Calculations on a (010) film of BaScGeSi (about 8 Å thick (on the ordered crystal's own axes)) with PW91 yield a WF of 3.34 eV.

With r²SCAN+SOC, we obtain for Zr substituting for W (site 3 of 4) in W4MoN5 (Amm2) (12.5% Zr) a near-Fermi-level density of states (DOS, window half-width ≈ 0.4 eV) of 0.472 states/eV per atom.

Calculations on Zr2Sn2GeC3 (Cmm2) with PET-MAD-S 1.6 (machine-learned potential) yield a bulk modulus K of 110 GPa.

Calculations on InAlGaBP4 (Pm) with LDA yield a theoretical widest DOS gap near the Fermi level EF of 0.397 eV and a theoretical energy gap between occupied and unoccupied states of 0.397 eV.

Calculations on a (110)-oriented surface of 3C-carborundum (F-43m) (H-passivated thin film, t = 7.7 Å) with r²SCAN+D3(BJ) yield an E_vac − E_CBM of 2.87 eV.

Calculations on the (001) surface of MnP-type ZrTe (Pnma) (14.1 Å film) with PET-OMat-S (machine-learned potential) yield an E_surf of 0.88 J m-2.

With PBEsol, we obtain for substitutional aluminum on the tin site (site 2 of 2) in PbSn2C3 (P3m1) (1 out of 8) a cell parameter a of 3.576 Å, a lattice constant c of 8.808 Å, an average nearest-neighbor distance at the 4-coordinate dopant site of 2.066 Å and a change in cell volume per atom of -1.990 %.

Calculations on TiPtSi2 (Pmn21) with r2SCAN yield a theoretical bandgap of 0.00 eV.

Calculations on a neutral N vacancy (site 2 of 8) in Zn4Si3GeN8 (P1) (32-atom cell, from the pure elements) with MACE-MPA-0+D3(BJ) (machine-learned potential) yield an E_f of 3.39 eV.

With PET-OMAD-S (machine-learned potential), we obtain for a neutral nitrogen-site vacancy in WN (tungsten mononitride) (P3m1) (biaxially strained by +1% in the (0001) plane, supercell of 36 atoms, tungsten-rich) an E_f of 0.00 eV.

Calculations on a neutral silicon-site vacancy (site 1 of 2) in CaZrCo4Si4 (C2/m) (30-atom cell, chemical potentials of the pure elements) with PBEsol yield an E_f of 3.90 eV.

Calculations on a (11-20)-oriented film of TiN (titanium mononitride) (~7 Å thick, outermost Ti replaced by Cr) with PBE yield a total magnetic moment per atom of 0.38 Bohr magnetons per atom.